formula & symmetry & method & V/N [Å³ per atom] \\
\hline
KRuO3 & Pm-3m & SG4 & 12 \\
Al$_2$In$_4$N$_5$Sb & P3m1 & rev-vdW-DF2 & 16 \\